First-principles data

Compound & Space group & System & Theory & Remark & Result \\
\hline
silver fluoride (Ag3F8) & P21/c, no. 14 & - & r2SCAN meta-GGA & - & max. phonon frequency 604 cm-1; maximum longitudinal phonon frequency at the Gamma point 604 cm-1; mean phonon frequency 258 cm-1; first-moment Debye temperature 496 K; largest phonon DOS gap 62 cm-1; zero-point energy (ZPE) 48.1 meV atom⁻¹ \\
palladium indium fluoride (PdInF6) & P-1, no. 2 & calculated at 300 K & r2SCAN meta-GGA & - & size of cubic forces relative to harmonic forces in per cent for classical thermal motion 21; % of heat-carrying phonon scattering from 4ph processes 12; percentage of κ_lat carried by phonon coherences 6 \\
SrSbAsO6 & P312, no. 149 & calculated at 300 K & r2SCAN meta-GGA & - & 50% thermal conductivity accumulation frequency 79 cm-1; 90% thermal conductivity accumulation frequency 205 cm-1 \\
Ag2HfF7 & C2/c & - & r2SCAN and HSE06 & - & static dielectric constant ε0 15 \\
Na2CaP2O7 & P-1 & - & r2SCAN meta-GGA & - & rms displacement u_rms of P along [100] at T = 298 K 0.086 angstrom; √⟨u_b²⟩ of P at 298 K 0.088 angstrom; √⟨u_c²⟩ of P at 298 K 0.086 angstrom; rms displacement u_rms of O along [100] at T = 298 K 0.119 angstrom; √⟨u_b²⟩ of O at 298 K 0.113 angstrom; √⟨u_c²⟩ of O at 298 K 0.115 angstrom \\
yttrium cobalt oxide (YCo3O6) & C2/m, no. 12 & mobile electrons & r2SCAN+U with spin–orbit coupling & - & peak τ-scaled power factor σS²/τ at 300 K 29 ×10¹⁰ W/(m K² s); peak τ-scaled power factor σS²/τ at 600 K 56 ×10¹⁰ W/(m K² s); peak τ-scaled power factor σS²/τ at 900 K 62 ×10¹⁰ W/(m K² s) \\
Ba2AuSb & Fm-3m & electrons & HSE06 with spin–orbit coupling & - & thermoelectric power at 600 K and a carrier density of 1e+18 cm⁻³ -576 uV/K; thermoelectric power at 600 K and a carrier density of 1e+19 cm⁻³ -380 uV/K; thermoelectric power at 600 K and a carrier density of 1e+20 cm⁻³ -194 uV/K; thermoelectric power at 600 K and a carrier density of 1e+21 cm⁻³ -66 uV/K \\
Sr2MnUO6 & P21/c & at 300 K & r2SCAN+U & - & lattice contribution to the thermal conductivity parallel to a 3.0 W/mK; phonon thermal conductivity along b 2.8 W/mK; LTC along the c-axis 3.1 W/mK \\
intermetallic FeIr3 & Pm-3m, no. 221 & - & DFT (PBEsol) & - & ρa(300 K) 18 μΩ·cm; c-axis resistivity at 300 K 26 μΩ·cm \\
bismuthinite (Bi2S3) & - & - & r2SCAN+rVV10 and r2SCAN & - & frequency ω of the strongest infrared-active mode 105 cm-1; maximum IR mode intensity 1655 km/mol; sum of IR intensities 4204 km/mol; highest LO frequency of the IR-active modes 305 cm-1 \\
CuAu-I Ga0.5Al0.5As & - & mobile electrons & HSE06 with spin–orbit coupling & - & peak τ-scaled power factor σS²/τ at 300 K 12 ×10¹⁰ W/(m K² s); peak τ-scaled power factor σS²/τ at 600 K 44 ×10¹⁰ W/(m K² s); peak τ-scaled power factor σS²/τ at 900 K 90 ×10¹⁰ W/(m K² s) \\
titanium palladium silicide (TiPdSi) & Pnma, no. 62 & holes & r2SCAN with spin–orbit coupling & The undoped crystal's own electrons and holes change the coefficient by 10 μV/K or more up to 10²¹ per cm³ at 300 K, up to 10²¹ at 600 K and up to 10²¹ at 900 K, and the second set's often at heavier doping and lower temperature too. Those values hang on the overlap, and on giving electrons and holes the same relaxation time. HSE06 gives these bands no gap & thermoelectric power at 300 K and a carrier density of 1e+18 cm⁻³ 36 uV/K; thermoelectric power at 300 K and a carrier density of 1e+19 cm⁻³ 37 uV/K; thermoelectric power at 300 K and a carrier density of 1e+20 cm⁻³ 47 uV/K; thermoelectric power at 300 K and a carrier density of 1e+21 cm⁻³ 56 uV/K \\
β-Si3N4 & P63/m & - & r2SCAN meta-GGA & - & temperature coefficient of the valence band edge at 300 K (fixed lattice) 0.13 meV/K; zero-point shift ΔE_VBM without lattice expansion 200 meV; fixed-lattice ΔE_VBM(300 K) 217 meV \\
BaCaAl4O8 & P-31m & holes & r2SCAN with spin–orbit coupling & - & thermoelectric power at 600 K and a carrier density of 1e+18 cm⁻³ 811 uV/K; thermoelectric power at 600 K and a carrier density of 1e+19 cm⁻³ 612 uV/K; thermoelectric power at 600 K and a carrier density of 1e+20 cm⁻³ 414 uV/K; thermoelectric power at 600 K and a carrier density of 1e+21 cm⁻³ 221 uV/K \\
α-FeO(OH) & - & calculated at 300 K & r2SCAN+U & - & phonon frequency below which 50% of the heat is carried for a grain size of 100 nm 124 cm-1; phonon frequency below which 90% of the heat is carried for a grain size of 100 nm 269 cm-1 \\
defect chalcopyrite ZnGa2Te4 & - & calculated at 300 K & r2SCAN+rVV10 & - & lattice thermal conductivity (kL) 5.6 W/mK; κL (isotopically pure) 5.7 W/mK; phonon thermal conductivity for a grain size of 100 nm 3.0 W/mK; lattice heat diffusivity 4.2 mm²/s; CV/V 1.33 MJ/(m³ K); heat-capacity-weighted anharmonic phonon linewidth as a percentage of frequency 0.81 \\
intermetallic MgTiRhGa & F-43m, no. 216 & calculated at 600 K & r2SCAN meta-GGA & - & size of cubic forces relative to harmonic forces in per cent for classical thermal motion 18; % of heat-carrying phonon scattering from 4ph processes 12; percentage of κ_lat carried by phonon coherences 8 \\
Ag6GeO4(SO4) & I41/amd, no. 141 & - & HSE06 with spin–orbit coupling & - & undoped a-axis Seebeck coefficient at 600 K -199 uV/K; undoped a-axis Seebeck coefficient at 900 K -190 uV/K; Sc (undoped, 600 K) -505 uV/K; Sc (undoped, 900 K) -396 uV/K \\
ordered MgTe0.2Se0.8 & I-4m2, no. 119 & - & r2SCAN+rVV10 & - & pressure coefficient of the highest-frequency mode 6.7 cm-1/GPa; Gruneisen parameter of the highest phonon mode 0.98; minimum phonon Gruneisen parameter with a low-frequency cutoff of 50 cm-1 -1.3; incompressibility 48 GPa \\
B2 RhAl & - & holes & HSE06 with spin–orbit coupling & - & thermoelectric power at 900 K and a carrier density of 1e+18 cm⁻³ -9 uV/K; thermoelectric power at 900 K and a carrier density of 1e+19 cm⁻³ -9 uV/K; thermoelectric power at 900 K and a carrier density of 1e+20 cm⁻³ -9 uV/K; thermoelectric power at 900 K and a carrier density of 1e+21 cm⁻³ -8 uV/K \\
MgZnSi2As4 & I-4, no. 82 & - & r2SCAN meta-GGA & - & highest LO frequency of the IR-active modes 408 cm-1 \\
SrB12H12 & P31c, no. 159 & - & r2SCAN meta-GGA & - & 1D u_rms(Sr) at 298 K 0.123 angstrom; 1D u_rms(B) at 298 K 0.122 angstrom; 1D u_rms(H) at 298 K 0.181 angstrom \\
cesium manganese bromide (CsMnBr3) & P63/mmc, no. 194 & calculated at 300 K & r2SCAN+U+rVV10 & - & median vg (heat carriers, highest-κ direction) 1.7 km s⁻¹; median lifetime of phonons carrying heat along the best-conducting direction 2.1 ps \\
strontium silver phosphide (SrAgP) & P63/mmc, no. 194 & - & r2SCAN meta-GGA & - & √⟨u_c²⟩ of Sr at 298 K 0.096 angstrom; rms displacement of Sr perpendicular to c at 298 K 0.100 angstrom; √⟨u_c²⟩ of Ag at 298 K 0.115 angstrom; rms displacement of Ag perpendicular to c at 298 K 0.098 angstrom; √⟨u_c²⟩ of P at 298 K 0.122 angstrom; rms displacement of P perpendicular to c at 298 K 0.083 angstrom \\
MoNiP2 & P63/mmc & - & r2SCAN with spin–orbit coupling & The undoped crystal's own electrons and holes change the coefficient by 10 μV/K or more up to 10²¹ per cm³ at 300 K, up to 10²¹ at 600 K and up to 10²¹ at 900 K, and the second set's often at heavier doping and lower temperature too. Those values, of which some even have their sign reversed, hang on the overlap, and on giving electrons and holes the same relaxation time. r2SCAN can close a real gap. HSE06 gives these bands no gap & σa/τ (undoped, 300 K) 230 ×10¹⁸ per Ω m s; σa/τ (undoped, 600 K) 230 ×10¹⁸ per Ω m s; σa/τ (undoped, 900 K) 230 ×10¹⁸ per Ω m s; intrinsic σ/τ along c at 300 K 250 ×10¹⁸ per Ω m s; intrinsic σ/τ along c at 600 K 250 ×10¹⁸ per Ω m s; intrinsic σ/τ along c at 900 K 250 ×10¹⁸ per Ω m s \\
La4N2S3 & C2/m, no. 12 & calculated at 300 K & r2SCAN+rVV10 & - & a-axis lattice thermal conductivity of a single 100 nm grain 2.6 W/mK; lattice thermal conductivity κL of an individual 100 nm crystallite along the b axis 6.0 W/mK; lattice thermal conductivity along the c axis within a single 100 nm grain 3.4 W/mK \\
SiO2 & C222 & - & r2SCAN meta-GGA & - & dimensionless Fröhlich coupling strength for electrons 2.04; electron polaron binding energy 206 meV; effective mass of the electron polaron 0.93 mₑ; average LO phonon energy 98 meV \\
GdLuO3 & Pnma & - & r2SCAN and HSE06 & - & ion-clamped dielectric constant 4.02; RI 2.01; birefringence 0.056; electronic zero-frequency reflectivity R(0) 0.112; optical polarizability 8.23 Å³ per formula unit; highest LO frequency of the IR-active modes 644 cm-1 \\
RbAsF6 & R-3, no. 148 & mobile electrons & r2SCAN with spin–orbit coupling & - & peak τ-scaled power factor σS²/τ at 300 K 3.8 ×10¹⁰ W/(m K² s); peak τ-scaled power factor σS²/τ at 600 K 9.8 ×10¹⁰ W/(m K² s); peak τ-scaled power factor σS²/τ at 900 K 16 ×10¹⁰ W/(m K² s) \\
lithium molybdenum oxide (Li4MoO5) & P-1, no. 2 & holes & r2SCAN with spin–orbit coupling & - & thermoelectric power at 900 K and a carrier density of 1e+18 cm⁻³ 842 uV/K; thermoelectric power at 900 K and a carrier density of 1e+19 cm⁻³ 644 uV/K; thermoelectric power at 900 K and a carrier density of 1e+20 cm⁻³ 446 uV/K; thermoelectric power at 900 K and a carrier density of 1e+21 cm⁻³ 248 uV/K \\
Ca2Rh5B4 & Fmmm & - & r2SCAN meta-GGA & - & Tc with μ* = 0.10 10 K; Tc with μ* = 0.16 5.3 K \\
orthorhombic GeS & Pnma & - & r2SCAN+rVV10 & - & 1D u_rms(Ge) at 298 K 0.116 angstrom; 1D u_rms(S) at 298 K 0.111 angstrom \\